DFT results

The ligand transfer F* + AlCl3 → Cl* + AlFCl2, which hands Cl to a top Ga atom (originally bonded to 5 F) on (01-12) GaF$_3$ at the fivefold site (surface unit cell of 2.01 nm²) was studied in r²SCAN+rVV10 (remark: not checked against measurements), where its energy of the lowest-energy bound state located relative to the separated reactants equals -3.13 eV.

an extra N atom in amorphous TaC (in one cell, at the most stable site, with nearby atoms Ta 2.08, Ta 2.15, Ta 2.16, Ta 2.26, Ta 2.39 Å away) was studied in r²SCAN (remark: a learned potential made the glass), where its Bader atomic charge q(N) equals -1.67 e, its approximate partial molar volume of nitrogen (per atom) equals 1.7 Å^3 and its maximum atomic displacement in the host (occurring for C) equals 0.18 Å.

A Sn atom occupying a N lattice site ($\mathrm{Sn_{N}}$) in niobium mononitride (P-6m2) (chemical potentials bounded by the elemental phases or spontaneous vacancy formation, competing compounds not considered) was studied in optB86b-vdW on r²SCAN geometries (remark: not checked against measurements), where its Sn impurity formation energy in the Nb-rich limit, referenced to bulk Sn equals 8.45 eV and its Sn impurity formation energy in the N-rich limit, referenced to bulk Sn equals 11.12 eV.

Within HSE06-D3//r²SCAN+rVV10, SiI$_4$ on clean monoclinic HfO$_2$(-111) (coverage 0.76 per nm², reacted: split into SiI3 (on Hf and O) and I (on Hf), 1 I-Si bond opened) (remark: not checked against measurements; other products may be lower) is found to have a reactive adsorption energy from the gas (negative if exothermic) of -3.82 eV.